MgAl2SiO6 (P-3m1), -3% biaxial strain in the (0001) plane
functional: PBEsol+D3(BJ)
computed smallest direct gap: 2.393 eV

PI3 (R-3)
functional: HSE06@PBE
computed smallest direct gap: 2.943 eV

KF (Fm-3m)
functional: HSE06
computed smallest direct gap: 8.272 eV
measured: band gap = 10.8 eV

Cu4Cl3Br (P3m1), +2.4% uniaxial strain along [1-100]
functional: PBEsol
computed smallest direct gap: 0.510 eV

monoclinic RbHS (P21/m)
functional: LDA
computed smallest direct gap: 2.823 eV

wurtzite ZnS (P63mc), +2% equibiaxial strain in (0001), other strain components zero
functional: HSE06@PBE
computed smallest direct gap: 3.030 eV
measured: unstrained ZnS (2H, P63mc): band gap = 3.91 eV (2 K, gap at Gamma)

3R-MoS2 (R3m), +3.6% uniaxial strain along [11-20], other dimensions held
functional: r2SCAN
computed smallest direct gap: 1.677 eV

monoclinic ordered Ge0.125Si0.875 (Pm), +2.4% uniaxial strain parallel to [001]
functional: B3PW91
computed smallest direct gap: 1.639 eV

orthorhombic TaNbO5 (Pmn21), -1.5% uniaxial strain parallel to [001]
functional: r2SCAN
computed smallest direct gap: 3.398 eV

monoclinic MgSiO3 (Cm), at 2.5 GPa
functional: PBEsol
computed smallest direct gap: 1.754 eV
measured: MgSiO3 (enstatite, Pbca) at ambient pressure: band gap = 8.8 eV (300 K, normal-incidence specular reflectance)

rhombohedral AuAlAsBr (R3m), in the AuAlAsCl lattice
functional: HSE06
computed smallest direct gap: 1.882 eV

InSbSe2Te, sheet
functional: PBE
computed smallest direct gap: 1.148 eV